Computed values

## Ag₃In [I4/mmm], (100) slab, d_slab = 8.4 Å
PBE+D4 results
remark: doubtful: the k-mesh, or the interpolation on it, may be too coarse
electronic DOS in a window of about ±0.2 eV centered on the Fermi energy: 0.369 states/eV per atom

## FePd2Ni4 [C2/m], (100) surface, 8.5 Å film
DFT (PBEsol) results
electronic DOS in a window of about ±0.2 eV centered on the Fermi energy: 1.349 states/eV per atom
spin polarisation in the vicinity of the Fermi level: -75.65 %
maximum spin magnetic moment on a single atom: 2.965 μB

## tungsten monophosphide (WP) [P6̄m2], (112̄0) slab, d_slab = 6.4 Å
revPBE results
electronic DOS in a window of about ±0.2 eV centered on the Fermi energy: 0.567 states/eV per atom

## CuAl [P6̄m2], (112̄0) slab, d_slab = 9.7 Å
vdW-DF-cx results
electronic DOS in a window of about ±0.2 eV centered on the Fermi energy: 0.282 states/eV per atom

## InAg [P6̄m2]
DFT (PBE) results
electronic DOS in a window of about ±0.2 eV centered on the Fermi energy: 0.310 states/eV per atom
mean carrier speed at the Fermi energy: 11.09 10⁵ m/s

## VTa₂Si₆ [C222], (001) slab, d_slab = 13.0 Å
DFT (PBE) results
electronic DOS in a window of about ±0.2 eV centered on the Fermi energy: 0.734 states/eV per atom

## Pt₂Nb [Immm]
DFT (r2SCAN) results
electronic DOS in a window of about ±0.2 eV centered on the Fermi energy: 0.512 states/eV per atom
mean carrier speed at the Fermi energy: 6.569 10⁵ m/s

## HgLiTe [Pnma], (100) surface, 15.7 Å film
DFT (PBE) results
remark: doubtful: the cells may differ in a second way, such as a distortion that only some of them made, so their differences needn't come from the stated change
electronic DOS in a window of about ±0.2 eV centered on the Fermi energy: 0.266 states/eV per atom

## gamma-titanium monoaluminide, (110) slab, d_slab = 14.0 Å
WC results
electronic DOS in a window of about ±0.2 eV centered on the Fermi energy: 0.994 states/eV per atom

## NiPtGe [I4̄m2], (100) slab, d_slab = 3.9 Å
DFT (PBEsol) results
electronic DOS in a window of about ±0.2 eV centered on the Fermi energy: 0.668 states/eV per atom

## CoAl₃ [Pm3̄m]
DFT (r2SCAN) results
electronic DOS in a window of about ±0.2 eV centered on the Fermi energy: 0.319 states/eV per atom
mean carrier speed at the Fermi energy: 5.913 10⁵ m/s

## AgCu2Sn2 [C2/m], (100) surface, 7.7 Å film
DFT (PBEsol) results
remark: doubtful
electronic DOS in a window of about ±0.2 eV centered on the Fermi energy: 0.319 states/eV per atom

## WGeSi, (110) film, about 9 Å thick
SCAN results
electronic DOS in a window of about ±0.2 eV centered on the Fermi energy: 0.560 states/eV per atom

## Al₂NiCo [P4/mmm], (110) slab, d_slab = 8.2 Å
DFT (LDA) results
electronic DOS in a window of about ±0.2 eV centered on the Fermi energy: 0.599 states/eV per atom
maximum spin magnetic moment on a single atom: 0.009 μB

## HfTe2 [P-3m1], sheet, 2 layers
DFT (LDA) results
electronic DOS in a window of about ±0.2 eV centered on the Fermi energy: 0.288 states/eV per atom

## VTaN₂ [Imm2], (100) slab, d_slab = 4.3 Å
DFT (r2SCAN) results
electronic DOS in a window of about ±0.2 eV centered on the Fermi energy: 0.953 states/eV per atom